Calculated properties

We ran r2SCAN+rVV10 + transition-state theory with a kT/h prefactor on a near-interfacial As-centered dangling bond in Al2O3-on-In0.5Ga0.5As(110) (back-bond atoms: 2 Ga, 1 In) (1.0 Å into the In0.5Ga0.5As from interface 1, the upper (110) face of In0.5Ga0.5As against Al2O3, total charge 0, reaction: As• + NH3 → As-NH2 + H) (remark: one path at one site in one model; the released atom ends up bonded, not free; an end point may not be fully relaxed; more than one step, with one saddle converged; not checked against measurements) and found that its log10 kr (s⁻¹, ZPE-corrected, T = 125 °C) is 4.0 and its log10 kr (s⁻¹, ZPE-corrected, T = 400 °C) is 7.8.
We ran r2SCAN + transition-state theory with a kT/h prefactor on a three-coordinated Si dangling-bond site (all three neighbours O) near the interface of SiO2 on a Si(001) substrate, interface model 4 (3.3 Å into the amorphous SiO2 from interface 1, total charge 0, reaction: Si• + H2O → Si-OH + H) (remark: one path at one site in one model; the bonds that change differ from those named; a higher saddle may be missing; only one step of a longer route, starting from an intermediate; not checked against measurements) and found that its log10 kr (s⁻¹, ZPE-corrected, T = 125 °C) is 5.1 and its log10 kr (s⁻¹, ZPE-corrected, T = 400 °C) is 8.6.